compound & space group & method & remark & result & expt. \\
\hline
Fe2Cd2Mg5S10 & P-3m1 & r²SCAN+rVV10 & - & E_f -1.15 eV per atom & - \\
Sc2CaSiSe6 & P-1 & r²SCAN+rVV10 & - & E_f -1.60 eV per atom & - \\
CoCuBi2O6 & P21/c & r²SCAN+U+rVV10 & - & net spin moment 0.00 μB per atom & - \\
Al3MnN4 & Cm & r2SCAN meta-GGA & the magnetic order is undecided & net spin moment 0.00 μB per atom & - \\
GaTi5BaN2 & P-1 & r2SCAN meta-GGA & - & cell volume per atom 18.2 Å³/atom & - \\
Ru2Ti2Si & R-3m & r2SCAN meta-GGA & - & theoretical density 7.73 g cm⁻³; energy above the lowest-energy combination of other phases 148 meV/atom; cohesive energy 6.07 eV per atom; electronic density of states at the Fermi level N(E_F) 0.49 per eV per atom & - \\
Cu4MnC2S2 & P-42m & r²SCAN+rVV10 & - & maximum magnetic moment on an individual atom 3.94 μB; magnetization 0.00 T; modulus of the electron spin polarization P(E_F) 0.00 %; min(E_non-FM) − E_FM -20 meV per magnetic atom & - \\
FeNb2O7 & C2/c & r²SCAN+U+rVV10 & the magnetic order is undecided & net spin moment 0.40 μB per atom & - \\
Sn2In3As3 & R3m & r²SCAN+rVV10 & - & theoretical density 5.61 g cm⁻³; energy above the lowest-energy combination of other phases 41 meV/atom; cohesive energy 3.24 eV per atom; electronic density of states at the Fermi level N(E_F) 0.03 per eV per atom & - \\
Cu3(BO3)2 & P21/c & r²SCAN+U & - & maximum magnetic moment on an individual atom 0.73 μB; magnetization 0.00 T; min(E_non-FM) − E_FM -10 meV per magnetic atom & - \\
CaY3Co4C4 & P-42m & r2SCAN meta-GGA & - & E_f -0.26 eV per atom & - \\
Na4BaTe3 & R-3m & r²SCAN+rVV10 & - & E_f -1.36 eV per atom & - \\
Ti2RuAl & P4/mmm & DFT (PBEsol) & - & elastic shear modulus 51.9 GPa; elastic modulus 141 GPa & - \\
boron oxide & P21/m & r2SCAN meta-GGA & - & theoretical density 3.25 g cm⁻³; energy above the lowest-energy combination of other phases 99 meV/atom; cohesive energy 6.63 eV per atom & B2O3 (amorphous): density 1.8 g/cm³ (ambient conditions); B2O3 (phase not stated): cohesive energy 6.18 eV per atom \\
SnIn2ZnSb4 & Pc & r²SCAN+rVV10 & without spin-orbit coupling & calculated E_g 0.15 eV & - \\
GeVO3 & R-3 & r²SCAN+U & - & theoretical density 5.62 g cm⁻³; energy above the lowest-energy combination of other phases 81 meV/atom & - \\